Within AM05, AlYZn4 (space group P6/mmm) is found to have a ΔEf of -0.27 eV per atom. Within r2SCAN meta-GGA, Y4PdZn2Al (space group R-3m) is found to have a ΔEf of -0.55 eV per atom. L12 FeNi3 (space group Pm-3m) was studied in MACE-MPA-0 (machine-learned potential), where its ΔEf equals -0.09 eV per atom. CHfNTi (space group Pmn21) was studied in HSE06 hybrid DFT (remark: doubtful: it includes the strain energy of another functional's geometry), where its ΔEf equals -1.04 eV per atom. CaNiCuSi2 (space group I-4m2) was studied in HSE06 hybrid DFT, where its ΔEf equals -0.47 eV per atom. AgS3ScSr (space group Cmcm) was studied in MS0, where its ΔEf equals -1.63 eV per atom. Cu2CdSiS3Se (space group Cm) was studied in r2SCAN meta-GGA, where its ΔEf equals -0.61 eV per atom. AlAs4NSb4 (space group I-4) was studied in DFT (PBEsol), where its ΔEf equals 0.22 eV per atom. Within DFT-LDA, CuSb2 (space group Pnnm) (remark: doubtful: it includes the strain energy of another functional's geometry) is found to have a ΔEf of 0.07 eV per atom. Ti4AlGe (space group I422) was studied in r²SCAN+SOC, where its ΔEf equals -0.44 eV per atom. Within DFT (PBEsol), CN2TiV2 (space group Cm) is found to have a ΔEf of -1.02 eV per atom. Al3GdSn (space group I4mm) was studied in r2SCAN meta-GGA, where its ΔEf equals -0.19 eV per atom. Cl6KLiPd (space group P312) was studied in r2SCAN meta-GGA, where its ΔEf equals -1.28 eV per atom. BaF4Ge (space group P4/mmm) was studied in MS1, where its ΔEf equals -2.81 eV per atom. Within r2SCAN meta-GGA, SnHgS2 (space group R-3m) is found to have a ΔEf of -0.36 eV per atom. Ga2Pd4ScZn (space group P4/mmm) was studied in rev-vdW-DF2 (remark: doubtful: it includes the strain energy of another functional's geometry), where its ΔEf equals -0.69 eV per atom. InLa2MgN (space group P4/mmm) was studied in PBEsol+SOC (remark: doubtful: it includes the strain energy of another functional's geometry), where its ΔEf equals -0.80 eV per atom. Within DFT-LDA, Cd2MgS2Te (space group I-4m2) is found to have a ΔEf of -0.82 eV per atom. Within DFT-LDA, Al3Ru4Zr (space group P4/mmm) is found to have a ΔEf of -0.65 eV per atom. CN5Nb5Ru (space group P3m1) was studied in rev-vdW-DF2 (remark: doubtful: it includes the strain energy of another functional's geometry), where its ΔEf equals -0.81 eV per atom. Within OFR2, PtGaGe (space group F-43m) is found to have a ΔEf of -0.47 eV per atom. AlCaGaLa (space group F-43m) was studied in r2SCAN meta-GGA, where its ΔEf equals -0.42 eV per atom. Within r2SCAN meta-GGA, H3MgRb (space group R-3m) is found to have a ΔEf of -0.33 eV per atom. Within r2SCAN meta-GGA, ordered IrBiSe0.25S0.75 (space group R3) is found to have a ΔEf of -0.34 eV per atom. AsCsH2 (space group Cm) was studied in RPA@r²SCAN (remark: doubtful: it includes the strain energy of another functional's geometry), where its ΔEf equals -0.28 eV per atom. AgBrCl3In (space group P1) was studied in SevenNet-0+D3(BJ) (machine-learned potential), where its ΔEf equals -0.96 eV per atom. Within SevenNet-l3i5 (machine-learned potential), BaGePdSi2 (space group I4mm) is found to have a ΔEf of -0.53 eV per atom. Within LDA+SOC, IrKTe2 (space group P-3m1) is found to have a ΔEf of -0.53 eV per atom. Within optB88-vdW, MgRhAgGa (space group F-43m) is found to have a ΔEf of -0.36 eV per atom. Within RPA@r²SCAN, AgHfPdSn (space group F-43m) is found to have a ΔEf of -0.35 eV per atom. AuMo (space group Pmmn) was studied in rMS-RPBEl, where its ΔEf equals 0.16 eV per atom. Within r2SCAN meta-GGA, MoN5Nb4 (space group Amm2) is found to have a ΔEf of -1.16 eV per atom.